First-principles data

r²SCAN gives tetragonal Ag4Au4Mg [I4/mmm] a plasma energy of 7.34 eV, a root-mean-square Fermi velocity of 11.7 ×10⁵ m/s, a bulk resistivity × electron mean free path of 11.0 ×10⁻¹⁶ Ω m², a lowest free-carrier plasma energy of 6.95 eV, a maximum Drude plasma frequency of 8.06 eV and a ρλ product along the best axis of 9.44 ×10⁻¹⁶ Ω m².

r2SCAN+U+rVV10 gives monoclinic I4InV [C2/m] a plasma energy of 1.25 eV, a root-mean-square Fermi velocity of 3.09 ×10⁵ m/s, a bulk resistivity × electron mean free path of 99.7 ×10⁻¹⁶ Ω m², a lowest free-carrier plasma energy of 0.41 eV, a maximum Drude plasma frequency of 1.60 eV and a ρλ product along the best axis of 61.8 ×10⁻¹⁶ Ω m².

r²SCAN gives tetragonal NPdSr [P4_2/mmc] a plasma energy of 4.17 eV, a root-mean-square Fermi velocity of 5.61 ×10⁵ m/s, a bulk resistivity × electron mean free path of 15.9 ×10⁻¹⁶ Ω m², a lowest free-carrier plasma energy of 0.57 eV, a maximum Drude plasma frequency of 5.09 eV and a ρλ product along the best axis of 10.7 ×10⁻¹⁶ Ω m².

r²SCAN predicts that Ti3Zn5 [Cmmm] has a plasma energy of 2.91 eV, a root-mean-square Fermi velocity of 2.98 ×10⁵ m/s, a bulk resistivity × electron mean free path of 18.4 ×10⁻¹⁶ Ω m², a lowest free-carrier plasma energy of 2.33 eV, a maximum Drude plasma frequency of 3.73 eV and a ρλ product along the best axis of 11.5 ×10⁻¹⁶ Ω m².

r²SCAN predicts that monoclinic Hf2Sb2Ti3 [C2/m] has a plasma energy of 1.55 eV, a root-mean-square Fermi velocity of 1.98 ×10⁵ m/s, a bulk resistivity × electron mean free path of 44.1 ×10⁻¹⁶ Ω m², a lowest free-carrier plasma energy of 1.35 eV, a maximum Drude plasma frequency of 1.85 eV and a ρλ product along the best axis of 32.3 ×10⁻¹⁶ Ω m².

r²SCAN gives orthorhombic AuInPt14 [Amm2] a plasma energy of 4.63 eV, a root-mean-square Fermi velocity of 3.05 ×10⁵ m/s, a bulk resistivity × electron mean free path of 8.07 ×10⁻¹⁶ Ω m², a lowest free-carrier plasma energy of 2.74 eV, a maximum Drude plasma frequency of 5.47 eV and a ρλ product along the best axis of 6.13 ×10⁻¹⁶ Ω m².

r²SCAN gives orthorhombic PdSn3 [Cmce] a plasma energy of 4.38 eV, a root-mean-square Fermi velocity of 6.84 ×10⁵ m/s, a bulk resistivity × electron mean free path of 18.9 ×10⁻¹⁶ Ω m², a lowest free-carrier plasma energy of 4.22 eV, a maximum Drude plasma frequency of 4.48 eV and a ρλ product along the best axis of 18.1 ×10⁻¹⁶ Ω m².

r²SCAN gives Ba2MgAu4Si3 [P-4m2] a plasma energy of 4.38 eV, a root-mean-square Fermi velocity of 6.77 ×10⁵ m/s, a bulk resistivity × electron mean free path of 18.4 ×10⁻¹⁶ Ω m², a lowest free-carrier plasma energy of 3.88 eV, a maximum Drude plasma frequency of 4.61 eV and a ρλ product along the best axis of 16.4 ×10⁻¹⁶ Ω m².